Simulation summary

Mo5RuH5 (No. 156) was studied in DFT-r2SCAN, where its shear modulus equals 134 GPa and its Young's modulus equals 347 GPa. CoFeVO5 (No. 15) was studied in DFT-r2SCAN, where its density equals 4.27 g/cm³, its energy above competing phases equals 35 meV/atom and its cohesive energy equals 5.45 eV/atom.